Calculated properties

When amorphous Ba45Zn32Si23 oxide is calculated with r2SCAN+rVV10 (remark: a learned potential made the glass), the density is 4.925 g cm⁻³, the Young's modulus is 52.411 GPa, the mean cationic coordination number ⟨CN⟩ is 5.273, the average bond length d$_{avg}$ is 2.378 Å and the formation energy per atom (E$_{form}$) is -2.691 eV per atom.